Computed values

With DD-PBE0 on HSE06 geometries, we obtain for N_O-Ca_Al in α-Al2O3 [R-3c, No. 167] (charge +1, spin 1/2, about C1 symmetry, nucleus: Al with 6 O at 1.80 to 2.03 Å, 3.47 Å from the atom with the most spin) (remark: this charge is never the stable one; the isotropic part lacks core polarization) a ²⁷Al Fermi contact coupling A_iso of -5.33 MHz and a ²⁷Al dipolar hyperfine coupling b (A∥ = a_iso + 2b) of 1.14 MHz.